Simulation summary

| compound | space group | case | functional | result |
|---|---|---|---|---|
| 1T-ZrSe₂ | - | - | r2SCAN+D4 | BTE-calculated LTC along the a axis at 300 K using r2SCAN 10.74 W m-1 K-1; r2SCAN lattice thermal conductivity κL in the b direction at 300 K from the phonon Boltzmann equation 10.74 W m-1 K-1; c-axis lattice thermal conductivity at 300 K from the Boltzmann transport equation with r2SCAN 1.73 W m-1 K-1; 4ph scattering rate Γ_4ph normalised by the total rate for heat-carrying modes at 300 K (BTE with r2SCAN force constants) 7.4 %; mean free path above which phonons carry half of the heat at 300 K (Boltzmann transport, r²SCAN) 56.4 nm; directionally averaged lattice thermal conductivity κl at 300 K for a monoisotopic composition (Peierls–Boltzmann equation, r2SCAN) 7.84 W m-1 K-1 |
| GaTe | R3m | - | r2SCAN+D4 | max. principal κL (300 K, BTE, r2SCAN) 18.40 W m-1 K-1 |
| CaCu2O2 | P41212 | (100) surface | r2SCAN meta-GGA | surface energy 0.83 J m-2 |
| LuYO₂(O₂) | Cm | - | HSE06 hybrid DFT | magnetic moment 0.00 μB/atom |